Calculated properties

| crystal | space group | system | method | remark | result |
|---|---|---|---|---|---|
| Fe3Co3Pd2Ni4 | Cm | +1.2% uniaxial strain along [100] | DFT-PBEsol | - | d$_{max}$ from Ni to its first coordination shell 2.630 Å; average lateral strain -0.376 % |
| Ca6SnGeO2 | P4/mmm | +1.2% biaxial strain in the (001) plane | PBE+D3(BJ) | - | V/N 21.5 Å³/atom |
| gallium aluminum phosphide Ga$_7$AlP$_8$ | P3m1 | - | HSE06@PBE | - | computed band gap 2.13 eV |
| hafnium titanate (HfTiO$_4$) | C2/m | under biaxial strain of +3% in the (010) plane | optB88-vdW | - | computed smallest valence-to-conduction band gap at the same k-point 2.869 eV |
| Mo2 S3 Se1 | P2$_1$/m | - | rev-vdW-DF2 | - | energy relative to the Pmm2 ordering -0.603 meV/atom |
| Mo4 O5 S3 | - | free-standing 2D crystal | DFT-PBEsol | doubtful | valence band maximum below the vacuum level 5.47 eV |
| LiNbO3-type InFeO3 | R3c | - | LAK | not the ground state | total magnetic moment per atom 1.00 μB per atom |
| Al1 As2 In2 Sb1 | P3m1 | under biaxial strain of -0.8% in the (0001) plane | DFT-PBEsol | - | unit cell dimension a 4.276 Å; lattice parameter c 10.64 Å; mass density 5.205 g/cm³; average nearest-neighbor distance 2.577 Å; shortest As–neighbor distance in the first coordination shell 2.455 Å; d$_{max}$ from As to its first coordination shell 2.633 Å |
| Mg$_2$Pd intermetallic | P6$_2$22 | - | MACE-MPA-0 (machine-learned potential) | - | V/N 19.3 Å³/atom |
| arsenic triiodide (AsI$_3$) | R$\bar{3}$ | - | HSE06@PBE | - | computed smallest valence-to-conduction band gap at the same k-point 2.773 eV |
| Rb4ZrSe4 | P-43m | +1% biaxial strain in the (110) plane | HSE06@PBE | - | computed smallest valence-to-conduction band gap at the same k-point 3.583 eV |
| Al2 As1 B2 N3 | Pmm2 | - | HSE06@PBE | - | computed smallest valence-to-conduction band gap at the same k-point 2.038 eV |